{"compound": "(211)-oriented LiGaGe2N4 surface", "space_group": "I-42m, No. 121", "method": "r²SCAN", "remark": "may be polar", "specific surface energy [J/m²]": 2.22}
{"compound": "Ba2BiO", "space_group": "Fd-3m, No. 227", "method": "r2SCAN+rVV10, for the best-conducting or the mean polarisation", "remark": "above a zero of ε1 at 0.23 eV that is too damped to count", "energy of the lowest-lying plasmon mode for the most conducting or the mean polarization [eV]": 9.10}
{"compound": "NaNiGa2Al4", "space_group": "P4/mmm, No. 123", "method": "r²SCAN", "G-modulus [GPa]": 42, "Young's modulus E [GPa]": 106}
{"compound": "GaSb3O6", "space_group": "P21/c, No. 14", "method": "HSE06", "theoretical minimum vertical gap between the valence and conduction bands [eV]": 3.15}
{"compound": "Tl3MoF6", "space_group": "P21/c, No. 14", "method": "r2SCAN+U", "ΔHf [eV per atom]": -2.31}
{"compound": "Zn3Ru8Te19", "space_group": "Pmn21, No. 31", "method": "r2SCAN+rVV10", "ΔHf [eV per atom]": -0.40}
{"compound": "CoOs2As6", "space_group": "P-1, No. 2", "method": "r²SCAN", "calculated density [g/cm3]": 9.92, "formation energy with respect to competing phases [meV/atom]": 14, "cohesive energy [eV per atom]": 4.51}
{"compound": "Ba5Sn2Te2O15", "space_group": "P-3m1, No. 164", "system": "temperature: 300", "method": "Boltzmann equation in PET-MAD, on a structure that the potential relaxed and DFT didn't", "relative coherence contribution to the lattice thermal conductivity at 300 K (BTE, machine-learned potential) [%]": 13.16, "Γ_4ph/Γ_total of heat-carrying modes (300 K, BTE, ML potential) [%]": 7.1, "κ-weighted median phonon MFP (MLIP, BTE, 300 K) [nm]": 21.1, "300 K lattice thermal conductivity (LTC) along a from the Peierls–Boltzmann equation using a machine-learned potential [W/(m·K)]": 3.38, "b-axis lattice thermal conductivity at 300 K (machine-learned interatomic potential, phonon BTE) [W/(m·K)]": 3.38, "phonon thermal conductivity along the c axis at 300 K from the BTE with an ML potential [W/(m·K)]": 1.81}